At the r²SCAN level, VCr₂Mn₃ [P4/mmm, No. 123] (remark: doubtful: the cells may be in different spin or electronic states, so their differences needn't come from the stated change) shows a lattice constant a of 2.812 Å, a lattice constant c of 8.442 Å, a density of 7.955 g/cm³, a mean distance to the nearest neighbour of 2.431 Å and a mean distance from Cr to its 8 nearest neighbours of 2.426 Å.
At the r²SCAN level, O_N in MgZr₃N [Pmmm, No. 47] (substitution level 1/6) shows a lattice constant a of 3.333 Å, a lattice constant b of 4.424 Å, a lattice constant c of 6.472 Å, a mean distance from the doped site to its 6 nearest neighbours of 2.257 Å and a change in volume per atom of -0.220 %.
At the r²SCAN level, TaIrAl₂ [P4/mmm, No. 123] shows a lattice constant a of 2.920 Å and a lattice constant c of 7.020 Å.
According to HSE06, S_O (site 3 of 8) in Ti₃SeO₈ [P1, No. 1] (substitution level 1/24) has a lattice constant a of 5.248 Å, a lattice constant b of 5.392 Å, a lattice constant c of 6.262 Å, a mean distance from the doped site to its 2 nearest neighbours of 2.341 Å and a change in volume per atom of 3.477 %.